First-principles data

Within r2SCAN, Ru_Mo at the (112) CTB in cubic Mo (space group Im-3m) (remark: not checked against measurements) is found to have a segregation energy at the site closest to the fault plane (negative = bound) of -0.410 eV and a minimum segregation energy among sites near the fault, negative if attractive of -0.446 eV.
Pt_W at the (112) CTB in cubic W (space group Im-3m) was studied in r2SCAN (remark: not checked against measurements), where its segregation energy at the site closest to the fault plane (negative = bound) equals -0.673 eV and its minimum segregation energy among sites near the fault, negative if attractive equals -0.866 eV.
Substitutional Hf on the Si site at the (4,1) stacking fault on the (0001) plane in hexagonal C1 Si1 (space group P63mc) (4H polytype, Zhdanov numbers counted towards the Si face, charge 0) was studied in HSE06 on r2SCAN geometries (VASP) (remark: not checked against measurements), where its E_seg (site nearest the SF plane vs. bulk k site, negative = bound) equals 0.204 eV and its energy of segregation from the cubic site of the bulk crystal to the preferred site close to the fault (negative when bound) equals 0.010 eV.
Within RPBE on r2SCAN geometries, Cr_Au at the (111) CTB in cubic Au (space group Fm-3m) (remark: not checked against measurements) is found to have a segregation energy at the site closest to the fault plane (negative = bound) of 0.026 eV and a minimum segregation energy among sites near the fault, negative if attractive of 0.007 eV.
Within RPBE on rescaled r2SCAN geometries (VASP), Te on Al's site at the coherent twin boundary on (111) in Al (space group Fm-3m) (remark: not checked against measurements) is found to have a segregation energy at the site closest to the fault plane (negative = bound) of -0.123 eV.
Within r2SCAN, Ni on Cu's site at the top of the slip by 1/2[1-10] on (110) in Cu (space group Fm-3m) (remark: not checked against measurements) is found to have a segregation energy at the site closest to the fault plane (negative = bound) of 0.089 eV and a minimum segregation energy among sites near the fault, negative if attractive of -0.001 eV.
Ca on Ru's site at the I1 stacking fault on (0001) in Ru (space group P63/mmc) was studied in r2SCAN (remark: not checked against measurements; the reference site may not be converged), where its segregation energy at the site closest to the fault plane (negative = bound) equals -0.635 eV.
W_Rh at the (111) CTB in cubic Rh (space group Fm-3m) was studied in r2SCAN (remark: not checked against measurements), where its segregation energy at the site closest to the fault plane (negative = bound) equals -0.059 eV and its minimum segregation energy among sites near the fault, negative if attractive equals -0.106 eV.
B in place of one Nb atom 3.3 Å below the Si-terminated NbSi2(10-12) surface (B relaxes off the site) was studied in rev-vdW-DF2 (remark: this method missed its lab check on pure metals; metastable, as the impurity lies lower away from the site; reference state: metastable, as the impurity lies lower away from the site), where its segregation energy relative to the equivalent site 4.1 Å below the surface (negative if this site is favored) equals -0.94 eV.
Se_Sb at the (111) intrinsic stacking fault in cubic Ga1 Sb1 (space group F-43m) (charge +1) was studied in PBEsol on r2SCAN geometries (remark: not checked against measurements), where its dopant segregation energy at the site closest to the fault plane, taken from the side of the polar fault with the lower dopant energy, negative values meaning segregation is favored equals -0.010 eV.
Within PBEsol on r2SCAN geometries, lanthanum on the tantalum sublattice at the γus configuration for (110) slip by 1/2[1-11] in cubic Ta (space group Im-3m) (remark: not checked against measurements) is found to have a segregation energy at the site closest to the fault plane (negative = bound) of -0.428 eV.
Within HSE06 on r2SCAN geometries, copper on a zinc site at an I2-type (0001) stacking fault in hexagonal O1 Zn1 (space group P63mc) (charge -1) (remark: not checked against measurements; the cell has little or no gap; the charge may not stay on the guest) is found to have a dopant segregation energy at the site closest to the fault plane, taken from the side of the polar fault with the lower dopant energy, negative values meaning segregation is favored of -0.045 eV and a dopant segregation energy at the most favorable site near the fault, taken from the side of the polar fault with the lower dopant energy, negative values meaning segregation is favored of -0.104 eV.
Fe interstitial at the (111) intrinsic stacking fault in cubic Ge (space group Fd-3m) (charge 0) was studied in r2SCAN (VASP) (remark: not checked against measurements), where its segregation energy at the lowest-energy site in the fault (negative = bound) equals -0.136 eV.
Within r2SCAN, Sn on Si's site at the stacking fault on (001) in TiSi2 (space group Fddd) (with a shift of 1/4[110], axes b < a < c) (remark: not checked against measurements) is found to have a segregation energy at the site closest to the fault plane (negative = bound) of -0.107 eV.
Within PBEsol on r2SCAN geometries, lanthanum on the silver sublattice at the γus configuration for (111) slip by 1/6[11-2] in cubic Ag (space group Fm-3m) (remark: not checked against measurements) is found to have a segregation energy at the site closest to the fault plane (negative = bound) of -0.173 eV.
Hf in place of one Si atom in the top plane of the Si-terminated MnP-type RhSi(011) surface (axes b < a < c) was studied in r2SCAN+rVV10 on rescaled rev-vdW-DF2 geometries (remark: the same calculation in rev-vdW-DF2 missed its lab check on pure metals; reference state: a whole plane shifted sideways, so it may depend on the slab's size), where its segregation energy relative to the equivalent site 4.2 Å below the surface (negative if this site is favored) equals -0.80 eV.
Co/Si-terminated CoSi(100) with one Si atom in the outermost plane replaced by F (F relaxes off the site) was studied in r2SCAN+rVV10 on rescaled rev-vdW-DF2 geometries (remark: the same calculation in rev-vdW-DF2 missed its lab check on pure metals; the slab may have a lower magnetic state), where its segregation energy relative to the equivalent site 4.4 Å below the surface (negative if this site is favored) equals -3.10 eV.
Si in place of one Ni atom in the top plane of the Ni-terminated δ-Ni2Si(100) surface (axes b < a < c) was studied in BEEF-vdW on rescaled rev-vdW-DF2 geometries (remark: the same calculation in rev-vdW-DF2 missed its lab check on pure metals), where its segregation energy relative to the equivalent site 4.4 Å below the surface (negative if this site is favored) equals -1.46 eV.
Within rev-vdW-DF2, the Al-terminated RuAl(100) slab with Ru substituted at one Al site 2.8 Å below the surface (remark: this method missed its lab check on pure metals; magnetic, but relaxed without spin; reference state: magnetic, but relaxed without spin) is found to have a segregation energy relative to the equivalent site 5.8 Å below the surface (negative if this site is favored) of 0.04 eV.
Si_Ga at the (111) intrinsic stacking fault in cubic Ga1 N1 (space group F-43m) (charge +1) was studied in PBEsol on r2SCAN geometries (remark: not checked against measurements), where its dopant segregation energy at the site closest to the fault plane, taken from the side of the polar fault with the lower dopant energy, negative values meaning segregation is favored equals 0.094 eV and its dopant segregation energy at the most favorable site near the fault, taken from the side of the polar fault with the lower dopant energy, negative values meaning segregation is favored equals 0.009 eV.
Within PBEsol on rescaled r2SCAN geometries (VASP), Se_As at the (111) extrinsic stacking fault in cubic As1 Ga1 (space group F-43m) (charge +1) (remark: not checked against measurements; uncertain by about 0.005 eV from the potential step across the fault) is found to have a dopant segregation energy at the site closest to the fault plane, taken from the side of the polar fault with the lower dopant energy, negative values meaning segregation is favored of -0.004 eV and a dopant segregation energy at the most favorable site near the fault, taken from the side of the polar fault with the lower dopant energy, negative values meaning segregation is favored of -0.025 eV.
Ga_Zn at the (111) intrinsic stacking fault in cubic Te1 Zn1 (space group F-43m) (charge +1) was studied in PBEsol on r2SCAN geometries (remark: not checked against measurements), where its dopant segregation energy at the site closest to the fault plane, taken from the side of the polar fault with the lower dopant energy, negative values meaning segregation is favored equals 0.005 eV and its dopant segregation energy at the most favorable site near the fault, taken from the side of the polar fault with the lower dopant energy, negative values meaning segregation is favored equals 0.000 eV.
Within r2SCAN, Au on Pt's site at the top of the slip by 1/6[11-2] on (111) in Pt (space group Fm-3m) (remark: not checked against measurements) is found to have a segregation energy at the site closest to the fault plane (negative = bound) of -0.073 eV and a change in fault energy per 1% of sites, estimated for a dilute random solid solution of -2.8 mJ/m².
Within r2SCAN (VASP), Sb_Al at the (111) intrinsic stacking fault in cubic Al1 P1 (space group F-43m) (charge 0) (remark: not checked against measurements) is found to have a segregation energy at the site closest to the fault plane (negative = bound) of -0.219 eV and a change in the fault energy per 1% of sites (of the Al sites, estimated for a dilute random solution) of -4.4 mJ/m².
Within PBEsol on rescaled r2SCAN geometries (VASP), S_P at the (111) intrinsic stacking fault in cubic In1 P1 (space group F-43m) (charge +1) (remark: not checked against measurements; uncertain by about 0.005 eV from the potential step across the fault) is found to have a dopant segregation energy at the site closest to the fault plane, taken from the side of the polar fault with the lower dopant energy, negative values meaning segregation is favored of 0.007 eV and a dopant segregation energy at the most favorable site near the fault, taken from the side of the polar fault with the lower dopant energy, negative values meaning segregation is favored of -0.006 eV.
Within rev-vdW-DF2, boron replacing one molybdenum atom 0.1 Å below the tetragonal MoSi2(110) surface terminated by molybdenum and silicon (B relaxes off the site) (remark: this method missed its lab check on pure metals; reference state: metastable, as the impurity lies lower away from the site) is found to have a segregation energy relative to the equivalent site 4.6 Å below the surface (negative if this site is favored) of -2.83 eV.
Within HSE06 on r2SCAN geometries, C_As at the (111) intrinsic stacking fault in cubic As1 In1 (space group F-43m) (charge -1) (remark: not checked against measurements) is found to have a dopant segregation energy at the site closest to the fault plane, taken from the side of the polar fault with the lower dopant energy, negative values meaning segregation is favored of 0.034 eV and a dopant segregation energy at the most favorable site near the fault, taken from the side of the polar fault with the lower dopant energy, negative values meaning segregation is favored of 0.007 eV.
Cd_Ga at the (111) intrinsic stacking fault in cubic Ga1 P1 (space group F-43m) (charge -1) was studied in PBEsol on rescaled r2SCAN geometries (VASP) (remark: not checked against measurements; uncertain by about 0.005 eV from the potential step across the fault), where its dopant segregation energy at the site closest to the fault plane, taken from the side of the polar fault with the lower dopant energy, negative values meaning segregation is favored equals -0.031 eV.
Ti on Ta's site at the stacking fault on (0001) in TaSi2 (space group P6222) (with a shift of 1/6[2-1-10]) was studied in r2SCAN (remark: not checked against measurements), where its segregation energy at the site closest to the fault plane (negative = bound) equals 0.192 eV, its minimum segregation energy among sites near the fault, negative if attractive equals 0.044 eV and its change in fault energy per 1% of sites, estimated for a dilute random solid solution equals 2.2 mJ/m².
Substitutional Si on the As sublattice at an anti-phase boundary on (110) in cubic Al1 As1 (space group F-43m) (after sliding sideways from the ideal structure, charge -1) was studied in HSE06 on r2SCAN geometries (remark: not checked against measurements; the reference site may not be converged), where its segregation energy at the site closest to the fault plane (negative = bound) equals -0.577 eV.
Within HSE06 on r2SCAN geometries, substitutional In on the Al site at the (10-10) IDB* in hexagonal Al1 N1 (space group P63mc) (charge 0) (remark: not checked against measurements) is found to have a segregation energy at the site closest to the fault plane (negative = bound) of 0.088 eV and a minimum segregation energy among sites near the fault, negative if attractive of -0.006 eV.
Within PBEsol on rescaled r2SCAN geometries (VASP), Bi_As at the (111) CTB in cubic As1 B1 (space group F-43m) (a rotation twin, charge 0) (remark: not checked against measurements) is found to have a segregation energy at the site closest to the fault plane (negative = bound) of -0.095 eV.